Crystal	Space group	System	experimental value	Theory	Remark	Result
rock-salt PbSe	Fm-3m	+1.6% biaxial strain in the (001) plane, other dimensions held	unstrained PbSe (halite, Fm-3m): hole mass 0.34 m_e	PBE	-	directional harmonic mean hole mass ⟨1/m$_{h}$*⟩⁻¹ 0.147 m_e; strain energy 5.635 meV atom⁻¹; average in-plane stress (σ$_{xx}$ + σ$_{yy}$)/2 (tensile > 0) 1.846 GPa
Y9Sc2InN12	C2/m	+3% uniaxial strain along [001], other dimensions held	-	PBE	-	directional harmonic mean hole mass ⟨1/m$_{h}$*⟩⁻¹ 0.434 m_e; strain energy 12.38 meV atom⁻¹; uniaxial stress (tension positive) 9.435 GPa
monoclinic Zn$_{4}$MgO$_{5}$	C2/m	-	-	PBEsol	doubtful	directional harmonic mean hole mass ⟨1/m$_{h}$*⟩⁻¹ 0.861 m_e
tetragonal TaO$_{2}$F	P4$_{2}$/mmc	at 4.5 GPa	-	PBE	doubtful	directional harmonic mean hole mass ⟨1/m$_{h}$*⟩⁻¹ 2.198 m_e
SnGeSi2O8	Pm	at 2.5 GPa	-	revPBE+D3(BJ)	-	directional harmonic mean hole mass ⟨1/m$_{h}$*⟩⁻¹ 1.452 m_e
rhombohedral AlScMgO$_{4}$	R3m	-	-	PBEsol	-	directional harmonic mean hole mass ⟨1/m$_{h}$*⟩⁻¹ 0.901 m_e
monoclinic Hf$_{3}$Si$_{3}$N$_{8}$	Pm	-	-	PBEsol	doubtful	directional harmonic mean hole mass ⟨1/m$_{h}$*⟩⁻¹ 1.549 m_e
monoclinic PbSe$_{2}$O$_{5}$	P2$_{1}$/c	-1% uniaxial strain along [010]	-	r²SCAN	-	directional harmonic mean hole mass ⟨1/m$_{h}$*⟩⁻¹ 1.530 m_e; strain energy 0.487 meV atom⁻¹; uniaxial stress (tension positive) -0.741 GPa
hexagonal GeC	P6$_{3}$/mmc	-	-	PBE+D3(BJ)	-	directional harmonic mean hole mass ⟨1/m$_{h}$*⟩⁻¹ 0.543 m_e
monoclinic SnZrSr$_{2}$O$_{6}$	C2/m	-	-	PBE	doubtful	directional harmonic mean hole mass ⟨1/m$_{h}$*⟩⁻¹ 2.125 m_e
monoclinic ZnCd$_{2}$MgO$_{4}$	Pm	+1.6% biaxial strain in the (100) plane	-	PBE+D4	-	directional harmonic mean hole mass ⟨1/m$_{h}$*⟩⁻¹ 0.388 m_e
14H-SiC	P3m1	-1.6% biaxial strain in the (0001) plane	unstrained SiC (4H, P63mc): hole mass 1 m_e (density-of-states)	PBE+D3(BJ)	-	directional harmonic mean hole mass ⟨1/m$_{h}$*⟩⁻¹ 0.748 m_e
rhombohedral BiAlO$_{3}$	-	-	-	PBE	-	directional harmonic mean hole mass ⟨1/m$_{h}$*⟩⁻¹ 1.698 m_e
monoclinic MoWS$_{2}$Se$_{2}$	Pm	-	-	r2SCAN+D3(BJ)	-	directional harmonic mean hole mass ⟨1/m$_{h}$*⟩⁻¹ 0.777 m_e
rhombohedral MoWS$_{4}$	R3m	+2.25% biaxial strain in the (0001) plane	-	r²SCAN	-	directional harmonic mean hole mass ⟨1/m$_{h}$*⟩⁻¹ 0.549 m_e
cubic Zr$_{3}$N$_{4}$	I-43d	-	-	PBEsol	-	directional harmonic mean hole mass ⟨1/m$_{h}$*⟩⁻¹ 1.246 m_e